DFT results

When the reaction O-H* + Ru(PhEt)(Et-chd) → O-Ru(PhEt)(Et-chd·H)* (Ru(PhEt)(Et-chd) = (1-ethyl-1,4-cyclohexadiene)(ethylbenzene)ruthenium) at a full inhibitor layer of acetic acid (bound by AcOH + OH* → C2H3O2* + H2O; 3.4 per nm²) on amorphous SiO2 with 4.1 OH per nm² (1.45 nm² cell, gas at 10 Pa) is calculated with transition-state theory on HSE06-D3(BJ)//r2SCAN+rVV10 (remark: not checked against measurements; a spectator ligand has slipped on or left its metal; an unconfirmed saddle; one patch of a glass that a learned potential made; the product can fall back, so it assumes a further step that takes 1 s; the slab has a lower form; with estimated vibrations), the log10 of the net rate per site in s⁻¹, ignoring competing reactions (150 °C) is -33.4, the log10 of the net rate per site in s⁻¹, ignoring competing reactions (250 °C) is -30.1 and the log10 of the net rate per site in s⁻¹, ignoring competing reactions (350 °C) is -27.9.
When the reaction Ru(chd)(CO)3 → Ru(chd)(CO)3* (between the inhibitors; Ru(chd)(CO)3 = tricarbonyl(1,3-cyclohexadiene)ruthenium) at a full inhibitor layer of bis(dimethylamino)dimethylsilane (bound by SiMe2(NMe2)2 → SiC6H17N2* + ½ H2; 1.9 per nm²) on clean Ru(0001) (A = 1.57 nm², P = 10 Pa) is calculated with transition-state theory on r2SCAN+rVV10 (remark: not checked against measurements; from a constrained structure, not a true saddle; the inhibitors move aside, over an unknown barrier; the top may be a constrained point on the way into the layer; with estimated vibrations), the log10 of the net rate per site in s⁻¹, ignoring competing reactions (150 °C) is -7.9, the log10 of the net rate per site in s⁻¹, ignoring competing reactions (250 °C) is -6.8 and the log10 of the net rate per site in s⁻¹, ignoring competing reactions (350 °C) is -6.0.
We ran transition-state theory on ωB97M-V//r2SCAN+rVV10 on the reaction HfCl4 → HfCl3* + Cl* on bare amorphous HfO2 (1.19 nm² cell, gas at 10 Pa) (remark: r2SCAN+rVV10 missed its lab check on sticking probabilities; an unconfirmed saddle; one patch of a glass that a learned potential made; other bonds change too; the adsorbed molecule has a nearly broken bond; the product can fall back, so it assumes a further step that takes 1 s; with estimated vibrations) and found that its log10 of the net rate per site in s⁻¹, ignoring competing reactions (150 °C) is 2.4, its log10 of the net rate per site in s⁻¹, ignoring competing reactions (250 °C) is 2.0, its log10 of the net rate per site in s⁻¹, ignoring competing reactions (350 °C) is 1.7 and its log10 of the net rate per site in s⁻¹, ignoring competing reactions (450 °C) is 1.5.
When the reaction O-H* + MoO2Cl2 → O-MoO2Cl* + HCl at a full inhibitor layer of bis(dimethylamino)dimethylsilane (bound by SiMe2(NMe2)2 + H* → SiC4H12N* + C2H7N; 2.0 per nm²) on β-Si3N4(0001) surface with OH and NH densities of 6.0 and 6.0 nm⁻², respectively (A = 1.50 nm², P = 10 Pa) is calculated with transition-state theory on rev-vdW-DF2//r2SCAN+rVV10 (remark: not checked against measurements; an unconfirmed saddle; the slab has a lower form; with estimated vibrations), the log10 of the net rate per site in s⁻¹, ignoring competing reactions (250 °C) is -13.3, the log10 of the net rate per site in s⁻¹, ignoring competing reactions (400 °C) is -10.7 and the log10 of the net rate per site in s⁻¹, ignoring competing reactions (550 °C) is -9.0.
We ran transition-state theory on optB88-vdW//r2SCAN+rVV10 on the reaction MoCl5 → MoCl4* + Cl* at a full inhibitor layer of hexanethiol (bound by HexSH → C6H13S* + ½ H2; 6.1 per nm²) on clean W(110) (A = 1.48 nm², P = 10 Pa) (remark: not checked against measurements; each molecule is taken to wait as the bound ion; from a constrained structure, not a true saddle; the adsorbed precursor is ionized, so this holds only at about one per cell; the final products' energy is unknown; the inhibitors move aside, over an unknown barrier; the top may be a constrained point on the way into the layer; with estimated vibrations) and found that its log10 of the net rate per site in s⁻¹, ignoring competing reactions (250 °C) is -28.1, its log10 of the net rate per site in s⁻¹, ignoring competing reactions (400 °C) is -22.0 and its log10 of the net rate per site in s⁻¹, ignoring competing reactions (550 °C) is -18.1.
When the reaction O-H* + Mo(PhEt)2 → O-Mo(PhEt)(PhEt·H)* (Mo(PhEt)2 = bis(ethylbenzene)molybdenum) on amorphous Al2O3 surface with an OH density of 7.2 nm⁻² (A = 2.22 nm², P = 10 Pa) is calculated with transition-state theory on rev-vdW-DF2//r2SCAN+rVV10 (remark: this method missed its lab check on sticking probabilities; a lower path may exist; one patch of a glass that a learned potential made; other bonds change too; the product can fall back, so it assumes a further step that takes 1 s; the slab has a lower form), the log10 of the net rate per site in s⁻¹, ignoring competing reactions (150 °C) is -8.6, the log10 of the net rate per site in s⁻¹, ignoring competing reactions (250 °C) is -10.0, the log10 of the net rate per site in s⁻¹, ignoring competing reactions (350 °C) is -11.0 and the log10 of the net rate per site in s⁻¹, ignoring competing reactions (450 °C) is -11.7.